Calculated properties

According to r2SCAN+U, CoMnV₄O₁₂ (space group P1) (temp. 300 K) has an intragranular κ_lat along the a axis (grain size 100 nm) of 3.1 W/m-K, an intragranular κ_lat along the b axis (grain size 100 nm) of 1.8 W/m-K and a c-axis lattice thermal conductivity of a single 100 nm grain of 1.8 W/m-K.